formula & space group & system & functional & remark & result \\
\hline
a-InGaZnO$_4$ model prepared by cooling at 270 K/ps & - & O atom (bonded to 2 Ga and 1 Zn; 3.62 Å from the defect) at an O vacancy holding one H (charge -1; as H on metal; the missing O was bonded to 1 In and 3 Zn; nearest metals In at 1.6 Å, In at 1.8 Å, Zn at 2.0 Å, Zn at 3.6 Å and In at 3.9 Å) & HSE06 on r2SCAN geometries & such values missed their lab check; a learned potential made the glass; metals trap two of the electrons, and in HSE06 such forms are almost never as stable as charge +1; includes a lasting rearrangement of the glass & quadrupole coupling C_Q of ¹⁷O 3.81 MHz \\
non-crystalline SiO$_2$ with 4.1 surface OH groups per square nanometer & - & reaction [CH3O3S]* + HfCp(NMe2)3 → NMe2* + [CH3O3S]Hf(C5H5)(NMe2)2 (HfCp(NMe2)3 = (cyclopentadienyl)tris(dimethylamido)hafnium) at a full inhibitor layer of methanesulfonic acid (bound by MeSO3H + OH* → CH3SO3* + H2O; 3.4 per nm²), 1.45 nm² slab cell, gas phase at 10 Pa & transition-state theory on optB88-vdW//r2SCAN+rVV10 & not checked against measurements; an unconfirmed saddle; one patch of a glass that a learned potential made; the slab has a lower form; with estimated vibrations & Arrhenius activation energy of the reaction from the adsorbed state (250 °C) 1.41 eV; log10 of the rate constant of the reaction from the adsorbed state in s⁻¹ (250 °C) -3.3; log10 of the reverse rate constant in s⁻¹ (250 °C) -6.3; log10 of the reaction probability per collision (250 °C) -14.0 \\
a free-standing (011) film of 8 cation layers cut from monoclinic (P21/c) HfO2 & - & with 1 NH3 taken up on each face per 37 Å² cell & r2SCAN+rVV10 & the same calculation in HSE06 missed its lab check; sensitive to the arrangement of H; the k-mesh can miss a band edge & ionisation energy (from the bulk band edge, mean of both faces) 6.16 eV \\
reaction Ru(Me-amd)2(CO)2(g) → Ru(s) + 2 C2H4(g) + 4 HCN(g) + 2 CO(g) + 3 H2(g) & - & Me-amd: N,N'-dimethylacetamidinate & ωB97M(2) with measured sublimation enthalpies & the same calculation in ωB97M-V missed its lab check & reaction enthalpy at 298 K 7.55 eV \\
bare Mo(110) & - & reaction MoCl5 → MoCl4* + Cl* at a full inhibitor layer of pyrrole (bound by pyrrole → C4H4N* + ½ H2; 4.6 per nm²), 1.54 nm² cell, gas at 10 Pa & transition-state theory on rev-vdW-DF2//r2SCAN+rVV10 & not checked against measurements; each molecule is taken to wait as the bound ion; from a constrained structure, not a true saddle; the adsorbed precursor is ionized, so this holds only at about one per cell; the inhibitors move aside, over an unknown barrier; the product can fall back, so it assumes a further step that takes 1 s; the top may be a constrained point on the way into the layer; with estimated vibrations & log10 of the net rate per site in s⁻¹, ignoring competing reactions (250 °C) -2.2; log10 of the net rate per site in s⁻¹, ignoring competing reactions (400 °C) -1.9; log10 of the net rate per site in s⁻¹, ignoring competing reactions (550 °C) -3.9 \\
SnS-type GeS monolayer & - & under -1% biaxial strain, relaxed from a polar initial structure & r2SCAN+rVV10 & not checked against measurements & shortest Ge-S distance (Ge with 5 neighbors) 2.40 Å; longest Ge-S distance (Ge with 5 neighbors) 3.43 Å \\
reaction NiCl* → Ni* + Cl* on Al/Ni-terminated NiAl(110) precovered with 7.5 Al(CH3) per nm² & - & surface cell area 0.94 nm² & optB88-vdW//rev-vdW-DF2 & the same calculation in rev-vdW-DF2 missed its lab check on clean surfaces' barriers; the layer rearranges into a higher form than its reference, and a lower one may exist; an adsorbed state may be short-lived; the barrier may be too high, as the path starts above the reactants' lowest state; a reactant or product has no intact minimum & activation barrier from the adsorbed reactant 0.69 eV \\
TiI3 on the Si-terminated (021) facet of TiSi2 in the C49 structure (axis convention a < c < b) & - & - & rev-vdW-DF2 & this method missed its lab check on binding energies & harmonic free energy of adsorption at 10 Pa (200 °C) -1.62 eV; harmonic free energy of adsorption at 10 Pa (300 °C) -1.33 eV; harmonic free energy of adsorption at 10 Pa (400 °C) -1.04 eV \\
diamond cubic Si & Fd-3m & Ag on Si's site next to interstitial H, net spin 1 μB at charge +1 and 2 μB at charge 0 & r2SCAN & the spin is unsure; such values missed their lab check & emission width at 0 K (electron capture at charge +1) 0.08 eV \\
amorphous In-Ga oxide (In:Ga = 1:2) & - & In atom (bonded to 6 O; 2.68 Å from the defect) at interstitial H (charge +1; as a hydroxyl; nearest metals Ga at 2.4 Å, In at 2.5 Å, Ga at 2.6 Å, In at 2.7 Å and Ga at 2.8 Å) & LAK on r2SCAN geometries & such values missed their lab check, which had only other elements; a learned potential made the glass; the sign means little, as η is near 1 & quadrupole coupling C_Q of ¹¹⁵In 167 MHz \\
gas-phase reaction SeH(tBu) → SeH + tBu & - & - & ωB97M(2)//PBE0-D3(BJ) & - & bond dissociation enthalpy at 298 K 260.6 kJ/mol \\
gas-phase reaction BF(OH)2 → B(OH)2 + F & - & - & PBE0-D3(BJ) & - & B-F distance to the leaving ligand in the reactant 1.333 Å; total Wiberg-Mayer bond order to the leaving ligand 0.92; relaxed force constant of the bond that breaks 638 N/m; Bader charge on the leaving ligand in the reactant -0.84 e; electronic dissociation energy to unrelaxed fragments 698 kJ/mol \\
β-Si$_3$N$_4$(0001) surface with 6.0 NH$_2$ and 6.0 NH groups per nm² & - & Hf atom (in C3H9HfO3; bonded to 3 O, and to 4 N of the surface) of the adsorbed product of the step N-H* + Hf(OMe)4 → N-Hf(OMe)3* + MeOH, coverage = 0.67/nm2 & r2SCAN ΔSCF on r2SCAN+rVV10 geometries & its lab check passed, but had no case like this; its calibration, in a metal, may not carry over; the product may have lower forms; less sure for a transition metal in a compound & core-level Hf 4f7/2 binding energy (from the vacuum level of the adsorbate-free surface, calibrated to one measured line) 19.53 eV \\